First-principles data

With PBEsol ΔSCF on r²SCAN+rVV10 geometries, we obtain for a surface In atom (bonded to 4 O, and to Cl of the adsorbate; 1.2 Å below the adsorbate-free surface's top heavy atom) beside intact adsorbed TiCl4 on bare amorphous InGaZnO$_4$ substrate (at a coverage of 0.86/nm²) (remark: its lab check passed, but had no case like this; one small patch, and a learned potential made the glass; its calibration, in a metal, may not carry over) an In 3d5/2 core ionization energy (relative to the vacuum level of the surface with no adsorbate, calibrated using one experimental peak) of 450.53 eV. Calculations on a surface In atom (bonded to 5 O, and to O of the adsorbate; 1.7 Å below the adsorbate-free surface's top heavy atom; one of 3 alike) beside the adsorbed product of the step OH* + MeSO3H → O3SMe* + H2O on hydroxylated bixbyite In$_2$O$_3$(111) substrate with 3.4 × 10¹⁴ bridging OH groups/cm² (at a coverage of 0.56/nm²) with r²SCAN ΔSCF on r²SCAN+rVV10 geometries (remark: its lab check passed, but had no case like this; its calibration, in a metal, may not carry over; the product may have lower forms) yield an In 3d5/2 core ionization energy (relative to the vacuum level of the surface with no adsorbate, calibrated using one experimental peak) of 448.62 eV. Calculations on an In atom (bonded to 3 Cl, and to 2 O of the surface) of intact adsorbed InCl3 on (0001)-oriented α-Al$_2$O$_3$ with its surface hydroxylated to 15.3 bridging OH per nm² (at a coverage of 0.73/nm²) with PBEsol ΔSCF on r²SCAN+rVV10 geometries (remark: its lab check passed, but had no case like this; its calibration, in a metal, may not carry over) yield an In 3d5/2 core ionization energy (relative to the vacuum level of the surface with no adsorbate, calibrated using one experimental peak) of 449.20 eV. Calculations on an In atom (in C2H6In; bonded to 2 C, and to Cl of the surface) of reacted InMe3 (split into C2H6ClIn (with Cl from the slab, with no bond to the surface) and CH3 (on Si)) on Cl-capped Si(111) with Cl bonded 1:1 to the top-layer Si atoms (at a coverage of 0.87/nm²) with PBEsol ΔSCF on r²SCAN+rVV10 geometries (remark: its lab check passed, but had no case like this; its calibration, in a metal, may not carry over; other products may be lower) yield an In 3d5/2 core ionization energy (relative to the vacuum level of the surface with no adsorbate, calibrated using one experimental peak) of 450.12 eV. With PBEsol ΔSCF on r²SCAN+rVV10 geometries, we obtain for an In atom (bonded to 3 C, and to O of the surface) of intact adsorbed InMe3 on bare monoclinic HfO2(-111) (coverage 0.76 per nm²) (remark: its lab check passed, but had no case like this; its calibration, in a metal, may not carry over) an In 3d5/2 core ionization energy (relative to the vacuum level of the surface with no adsorbate, calibrated using one experimental peak) of 449.09 eV.